Simulation summary

Crystal; Space group; System; Theory; Work function φ [eV]
strontium platinum gold silicide (Sr2Pt3AuSi4); No. 115; (101) surface plane, a half layer of Sr termination above AuSi; r²SCAN; 2.8